{"compound": "CrSnO4", "space_group": "#119", "method": "PBEsol", "density of states N(E) averaged over approximately EF ± 0.4 eV [states/eV per atom]": 0.312, "spin polarization near the Fermi level [%]": 98.27, "highest spin moment of any atom [μB]": 1.803}
{"compound": "MgTl2SiSe4", "space_group": "#121", "method": "r2SCAN", "theoretical energy band gap [eV]": 1.00}
{"compound": "HfNb2VN4", "space_group": "P3m1", "system": "neutral Nb vacancy (site 1 of 2), 32-atom cell", "method": "r2SCAN", "density of states N(E) averaged over approximately EF ± 0.4 eV [states/eV per atom]": 0.354}
{"compound": "Al7P6As", "space_group": "Imm2", "system": "neutral Al-on-P antisite (site 2 of 3), 28-atom cell", "method": "PBEsol", "remark": "doubtful: the moment doesn't fit the electron count, so bands are partly filled on this k-mesh", "M_tot per cell [μB]": 1.309, "highest spin moment of any atom [μB]": 0.221}